Calculated properties

PBEsol+SOC run on SrAgCrTe3 (001) surface (space group P21/m, no. 11), film 9.4 angstroms in thickness finished: work function = 5.02 eV
DFT (PBEsol) run on SrIrIn2Ga2 (001) surface (space group Pmma, no. 51), film 14.5 angstroms in thickness finished: work function = 3.14 eV
DFT-LDA run on YZnPS, neutral P on the S site in a sheet, calculated in a cell of 32 atoms (remark: doubtful) finished: work function = 6.45 eV
DFT (PBEsol) run on Zr3In2Al (110) surface (space group P4/mmm, no. 123), film 4.4 angstroms in thickness finished: work function = 3.78 eV
r2SCAN+D3(BJ)+SOC run on Ta2Se (space group P4/nmm, no. 129), two-dimensional crystal, 2-layer stack finished: work function = 3.68 eV
HSE06 hybrid DFT run on CoSn8 (10-10) surface (space group P-62m, no. 189), film 6.9 angstroms in thickness finished: work function = 4.14 eV
HSE06 hybrid DFT run on Sc5Sb4S (110) surface (space group I4/mmm, no. 139), film 11.4 angstroms in thickness finished: work function = 3.92 eV
DFT (PBEsol) run on LaYGe3 (space group Cmcm), (001) surface, 8.0 Å film finished: work function = 3.57 eV
HSE06 hybrid DFT run on orthorhombic CrB (100) surface, film 4.3 angstroms in thickness finished: work function = 4.38 eV; vs expt.: CrB (Cmcm): work function = 3.03 eV (298 K)
DFT-LDA run on Ti2SiAsTe2, neutral Te vacancy in a sheet, calculated in a cell of 24 atoms (remark: doubtful) finished: work function = 4.63 eV
DFT (PBEsol) run on AgPS (space group Pnma), (100) surface, 17.7 Å film finished: work function = 4.58 eV
HSE06 hybrid DFT run on Ir4Rh5 (110) surface (space group I4/mmm, no. 139), film 11.4 angstroms in thickness finished: work function = 5.58 eV
r2SCAN meta-GGA run on MgCoB (101) surface (space group P4/nmm, no. 129), film 11.9 angstroms in thickness finished: work function = 4.75 eV
HSE06 hybrid DFT run on CoPt4, (10-11)-oriented film, ~7 Å slab cut parallel to {733} of the cubic parent structure, with Pd occupying the outermost Pt sites (remark: doubtful) finished: work function = 4.99 eV
HISS run on AsTe2 (space group P-3m1), (10-11) surface, 15.0 Å film finished: work function = 4.81 eV
HSE06 hybrid DFT run on MgPd8 (100) surface (space group I4/mmm, no. 139), film 12.4 angstroms in thickness finished: work function = 4.58 eV